Computed values

optB88-vdW gives ordered SnS0.5Te0.25Se0.25 (space group Pm, monoclinic) (+2.4% (001) biaxial strain) a hole effective mass (harmonic mean over directions) of 0.969 mₑ.

SevenNet-l3i5 (machine-learned potential) predicts that Ag7Cu5Sn3Sb (space group Pmm2) (+2.25% shear strain between [001] and [010]) has an energy difference ΔE with respect to the unstrained lattice of 0.178 meV per atom and a shear stress of 0.135 GPa.